1. α-CsPbI3: rev-vdW-DF2 net magnetization 0.00 μB/atom
2. ScRhGe in Pnma: DFT-r2SCAN net magnetization 0.00 μB/atom
3. orthorhombic CaEr6Pt2Po2 in Imm2, no. 44: DFT-r2SCAN (remark: 4f moments left out) net magnetization 0.02 μB/atom
4. tetragonal TiSiO4 in I-4, no. 82: DFT-r2SCAN net magnetization 0.00 μB/atom
5. BaCa3O4 in I4/mmm: DFT-HSE06 net magnetization 0.00 μB/atom
6. monoclinic Ca4CoO5 in P21/m, no. 11: DFT-r2SCAN net magnetization 0.00 μB/atom
7. orthorhombic InVCl3 in Imma, no. 74: r²SCAN+U+rVV10 net magnetization 0.00 μB/atom
8. PbFCl-type EuOCl in P4/nmm: DFT-r2SCAN net magnetization 2.00 μB/atom